YTaN₂ [No. 194]
functional: DFT (r2SCAN)
N(E) within ~0.4 eV of E_F: 0.037 states/eV per atom

O1-NiO₂
functional: rVV10
E_form: -0.9 eV per atom

YSe2 [Immm]
functional: DFT (r2SCAN)
RI at 193 nm: 2.084
imaginary refractive index (193 nm): 2.098

PtAuNiGa [No. 129], superlattice, 1/1 stacking
functional: rMGGAC
N(E) within ~0.4 eV of E_F: 0.671 states/eV per atom

rock-salt ZrN [Fm-3m]
functional: hybrid DFT (HSE06)
computed E_g: 0.0 eV
experiment: band gap = 0 eV (NaCl type, a metal, no gap)

Hf₂NiCu₃AlGa [No. 156], superlattice, 3/3 stacking
functional: PET-OMat-S (machine-learned potential)
E_form: -0.4 eV per atom

Co₂NiCuAl₄ [No. 25]
functional: DFT (PBEsol)
E_form: -0.5 eV per atom

MnZnMo₂O₈ [No. 2], superlattice, 2/2 stacking
functional: DFT (r2SCAN)
total magnetic moment per atom: 0.4 Bohr magnetons per atom

Ta₄Nb₂Mo₃W₃ [No. 166], superlattice, 1/1 stacking
functional: hybrid DFT (HSE06)
computed E_g: 0.0 eV

OsRuAl₄ [No. 14], superlattice, 2/2 stacking
functional: HSE12
remark: doubtful: differences from other cells or methods may come from unequal k-meshes, smearings or other settings
N(E) within ~0.4 eV of E_F: 0.239 states/eV per atom

Nb₂B₃ [No. 63]
functional: DFT (r2SCAN)
N(E) within ~0.4 eV of E_F: 0.265 states/eV per atom

Sr₂LiCuP₂ [No. 25], superlattice, 2/2 stacking
functional: DFT (r2SCAN)
mass per unit volume: 3.947 g/cm³
average distance from each atom to its closest neighbor: 2.655 angstrom
a: 4.167 angstrom
b-axis lattice constant: 4.286 angstrom
cell length c: 14.49 angstrom
average distance between Cu and its 3 nearest neighbours: 2.380 angstrom

Nb6CoRh [Pm-3], 1 + 1 superlattice
functional: DFT (LDA)
remark: doubtful: it includes the strain energy of another functional's geometry
E_form: -0.2 eV per atom

InSb2Se, sheet, two layers, parallel, Sb over In
functional: mBEEF
remark: doubtful
E_vac − E_F: 5.6 eV

MnCoRu₄Sb₂ [No. 123], superlattice, 2/2 stacking
functional: DFT (PBEsol)
remark: not the ground state
E_form: 0.1 eV per atom

NbMoN₂ [No. 194]
functional: vdW-DF
N(E) within ~0.4 eV of E_F: 0.312 states/eV per atom

CePtSi [No. 109]
functional: HSE12s
N(E) within ~0.4 eV of E_F: 0.789 states/eV per atom

AgGaSe₂ [No. 115]
functional: DFT (PBEsol)
G_H: 18.28 GPa
polycrystalline Young's modulus (Hill): 49.79 GPa
C11: 88.42 GPa
C12: 34.01 GPa
C13: 53.52 GPa
C33: 86.03 GPa

Hf₂Au₂InGa [No. 160], superlattice, 2/2 stacking
functional: PET-MAD-S 1.6 (machine-learned potential)
bulk modulus K: 125 GPa

CrFeIrPt [Pmm2], 1 + 1 superlattice
functional: WC
remark: not the ground state
N(E) within ~0.4 eV of E_F: 1.405 states/eV per atom
spin polarisation near the Fermi level: 5.24 %
maximum local spin moment: 2.817 μB

BaSrAu₂P₂ [No. 25], superlattice, 2/2 stacking
functional: optPBE-vdW
N(E) within ~0.4 eV of E_F: 0.250 states/eV per atom

VWBC [No. 31], superlattice, 1/1 stacking
functional: DFT (r2SCAN)
mean atomic volume: 10 Å³ per atom

PdPtSi [No. 129]
functional: AM05
remark: doubtful: it includes the strain energy of another functional's geometry
E_form: -0.7 eV per atom

LaCuHgAu [C2/m], 2 + 2 superlattice
functional: PET-MAD-S 1.6 (machine-learned potential)
mean atomic volume: 22 Å³ per atom